DFT results

| Crystal | Symmetry | System | Theory | Theoretical band-gap energy [eV] |
|---|---|---|---|---|
| Au₆CuIn₂(001) slab | P4₂/mnm | 6.0 Å film | HSE | 0.00 |